W(NtBu)2(NMe2)2 adsorbed on bare NiSi(010), in the setting Pnma, whose b is the shortest axis, molecularly adsorbed at 0.44 per nm² by rev-vdW-DF2 (remark: not checked against measurements; partly dissociated, with a bond stretched by over 18%; the thin slab distorts; the surface is metastable, as it has a lower form) → Ead (negative values indicate attraction to the surface) -3.19 eV
Ru(chd)(CO)3 adsorbed on Ru(0001) precovered with 5.0 O per nm², 1.59 nm² cell, chd: 1,3-cyclohexadiene by optB88-vdW//rev-vdW-DF2 (remark: the same calculation in rev-vdW-DF2 missed its lab check on clean surfaces) → adsorption energy, with more negative values meaning stronger binding -2.72 eV, shift in adsorption energy vs. the clean surface (positive if weaker) 0.73 eV
HCOOH adsorbed on Rh(111) precovered with 4.0 CH3C per nm², 1.01 nm² cell by RPBE//rev-vdW-DF2 (remark: the same calculation in rev-vdW-DF2 missed its lab check on clean surfaces) → adsorption energy, with more negative values meaning stronger binding 0.06 eV
trisilylamine adsorbed on a free monolayer of h-BN, coverage 0.74 per nm², intact by ωB97M-V//r²SCAN+rVV10 (remark: not checked against measurements) → Ead (negative values indicate attraction to the surface) -0.61 eV
atomic H on the unpassivated (-111) facet of m-HfO2, 0.76/nm² coverage by r²SCAN+rVV10 (remark: not checked against measurements) → Ead (negative values indicate attraction to the surface) -1.28 eV, adsorption energy relative to ½ H2 1.06 eV
HNEtMe adsorbed on α-cristobalite SiO2(101) with 2.4 OSiMe3 and 2.4 OH per nm², molecularly adsorbed at 0.61 per nm² by ωB97M-V//r²SCAN+rVV10 (remark: not checked against measurements; distant slab atoms move, so it may depend on the cell's size; one of several forms of this termination) → Ead (negative values indicate attraction to the surface) -0.71 eV
atomic O adsorbed on hydroxylated MgO(111), with 13.1 bridging OH per nm², 1.09/nm² coverage by ωB97M-V//r²SCAN+rVV10 (remark: not checked against measurements; at best metastable, as a reacted form is lower in r2SCAN+rVV10) → Ead (negative values indicate attraction to the surface) -0.83 eV, adsorption energy relative to ½ O2 1.84 eV
Si2H6 on the bare NiAl(110) surface, molecularly adsorbed at 1.08 per nm² by rev-vdW-DF2 (remark: the same calculation in r2SCAN+rVV10 missed its lab check; partly dissociated, with a bond stretched by over 18%) → Ead (negative values indicate attraction to the surface) -1.86 eV
SiHCl3* on W(110) by rev-vdW-DF2 (remark: this method missed its lab check; some starts fell apart, so it may be short-lived) → adsorption energy, with more negative values meaning stronger binding -0.56 eV, formation energy E_f with respect to gaseous HCl, SiH4 and H2 -2.97 eV
SiH3(NiPr2) on Si(100)(2×1) with a single OH and a single H on each dimer, the OH groups aligned on one side of the row, molecularly adsorbed at 0.85 per nm² by HSE06-D3//r²SCAN+rVV10 (remark: not checked against measurements) → Ead (negative values indicate attraction to the surface) -0.72 eV
AlMe3 adsorbed on amorphous Si3N4 with 4.3 F and 4.3 NH per nm², molecularly adsorbed at 0.86 per nm² by ωB97M-V//r²SCAN+rVV10 (remark: not checked against measurements; one small patch, and a learned potential made the glass; counts from the monomer, though the vapour can be largely dimers; the surface is metastable, as it has a lower form) → Ead (negative values indicate attraction to the surface) -1.08 eV
Ti(OiPr)4 adsorbed on bare InP(110), molecularly adsorbed at 0.51 per nm² by RPBE-D3//r²SCAN+rVV10 (remark: the same calculation in r2SCAN+rVV10 missed its lab check) → Ead (negative values indicate attraction to the surface) -1.39 eV